Simulation summary

formula	space group	case	method	remark	static dielectric constant κ
Ga2Al5N7	No. 160	-	DFT (PBEsol)	-	9.0
zircon-type LuVO4	I41/amd	+2.4% uniaxial strain along [001], other dimensions held	DFT (PBEsol)	-	13.9
LiCuAl2Te4	No. 82	-	DFT (r2SCAN)	-	8.8
ordered Rb0.5Li0.5AgTe	No. 164	-	DFT (PBEsol)	doubtful	14.5
SrLaLiSSe2	No. 63	-	DFT (r2SCAN)	-	14.6
Mg5S4Te	I-4m2	-2% biaxial strain in the (001) plane	SG4	-	7.1
LaInF6	No. 225	-	DFT (r2SCAN)	-	6.0
Ba2CdO3	No. 164	-	DFT (PBEsol)	-	35.7